We ran r2SCAN+rVV10 on tetragonal CsRbEu2Bi2 (P4mm, tetragonal) and found that its Eu spin moment magnitude (with SOC) is 6.91 μ_B and its net spin moment with SOC is 13.97 μB per formula unit.
We ran r2SCAN on orthorhombic ScZr6Co2 (Immm, orthorhombic) and found that its Sc 3d PDOS at EF (states/eV/Sc atom) is 1.27, its Zr 4d PDOS at EF (states/eV/Zr atom) is 1.16 and its Co 3d PDOS at EF (states/eV/Co atom) is 0.63.
We ran r2SCAN on ZnIn2Te2S2 (P1) and found that its r²SCAN bandgap excluding SOC is 1.41 eV.
When cubic MnCoPdGa (F-43m, cubic) is calculated with r2SCAN, the Re(ε) at 633 nm is 8.0 and the imaginary part of the relative permittivity at 633 nm is 22.